An Ag-on-Ni substitution (site 2 of 2) in Ni6ZnSn [No. 187] (1 of 18 replaced) was studied in GGA-PBEsol, where its near-Fermi-level density of states (DOS, window half-width ≈ 0.4 eV) equals 1.152 states/eV per atom and its maximum atom-resolved spin moment equals 0.120 Bohr magnetons.
A neutral Ta vacancy in TaNb2WC3 [No. 160] (calculated in a cell of 28 atoms) was studied in r²SCAN, where its near-Fermi-level density of states (DOS, window half-width ≈ 0.4 eV) equals 0.409 states/eV per atom.
A Se-on-S substitution (site 4 of 8) in Ta2NbWS8 [No. 156] (1 of 32 replaced) was studied in r2SCAN+rVV10 (remark: doubtful: the cells may differ in a second way, such as a distortion that only some of them made, so their differences needn't come from the stated change), where its near-Fermi-level density of states (DOS, window half-width ≈ 0.4 eV) equals 0.464 states/eV per atom.
WC-type VN [No. 187] was studied in LAK, where its near-Fermi-level density of states (DOS, window half-width ≈ 0.4 eV) equals 0.171 states/eV per atom.